cubic strontium titanium trioxide, point defect Co_Sr
functional: DD-RSH-CAM
d_min(Co–O), q = +3: 1.85 Å
displacement of Co from the lattice site in charge state +3: 1.02 Å
d_min(Co–O), q = +2: 1.89 Å
displacement of Co from the lattice site in charge state +2: 1.07 Å
d_min(Co–O), q = 0: 2.04 Å
displacement of Co from the lattice site in charge state 0: 0.92 Å